First-principles data

According to DFT (r2SCAN), monoclinic La6IrPd3 in P21/c has a shortest La–Ir distance of 2.79 Å and a shortest La–Pd distance of 2.89 Å.